Computed values

When Sc6Sb3TeSe2 [C2/m] is calculated with r2SCAN meta-GGA, the theoretical band gap with SOC is 0.00 eV.
When Ti5Ir3 [P63/mcm] is calculated with r2SCAN meta-GGA, the theoretical band gap with SOC is 0.00 eV.